{"formula": "HfSnS4", "sg": "Pmc2_1", "case": "freestanding sheet, 1-layer slab", "xc": "rVV10", "formation energy per atom [eV per atom]": -0.95}
{"formula": "Sr2MoO5", "sg": "C2/m", "xc": "HSE06", "calculated max. energy gap near EF [eV]": 4.118, "calculated HOMO-LUMO gap [eV]": 4.118}
{"formula": "SrMg2O3", "sg": "Immm", "xc": "HISS+SOC", "calculated band gap Eg [eV]": 5.97}
{"formula": "CaGeO3 perovskite", "sg": "Pnma", "case": "(001) surface, 10.5 Å film", "xc": "HSE06", "conduction band minimum below the vacuum level [eV]": 4.01}
{"formula": "FeSN", "sg": "Pmn21", "xc": "rVV10", "density of electronic states g(E) within roughly 0.4 eV on either side of the Fermi level [states/eV per atom]": 0.333, "electron spin polarization in an energy window around EF [%]": -14.39, "largest atomic spin magnetic moment [μ_B]": 0.732}
{"formula": "Pb5SSe4 (110) surface", "sg": "I4/m", "case": "slab thickness = 13.6 Å", "xc": "LDA (VWN)", "calculated Eg (direct) [eV]": 0.942}
{"formula": "Mn3Ir", "sg": "Pm-3m", "xc": "HSE06", "remark": "doubtful", "magnetization M [μB per atom]": 2.79}
{"formula": "Ti2S2SeTe", "sg": "Pm", "xc": "r2SCAN+D3(BJ)-ATM", "calculated band gap Eg [eV]": 0.00}